{"compound": "monoclinic HfO2", "system": "Ca on the Hf site paired with C on the O site, in its lowest form at each charge", "method": "HSE", "remark": "the pair may not be bound; the supercell may bias an open shell's anisotropy; not checked against measurements", "biaxial strain coefficient of the formation energy ((001) plane, tensile strain positive) in charge state -3, Fermi energy at the valence-band maximum [meV/%]": -370, "formation energy strain slope, uniaxial tension ∥ [100], q = -3, EF − E_VBM = 0 [meV/%]": -194}
{"compound": "monoclinic Ga2O3", "system": "Si on the Ga site paired with Fe on the Ga site, in its lowest form at each charge", "method": "HSE", "remark": "the supercell may bias an open shell's anisotropy; not checked against measurements", "biaxial strain coefficient of the formation energy ((001) plane, tensile strain positive) in charge state +1, Fermi energy at the valence-band maximum [meV/%]": 31, "formation energy strain slope, uniaxial tension ∥ [100], q = +1, EF − E_VBM = 0 [meV/%]": -4}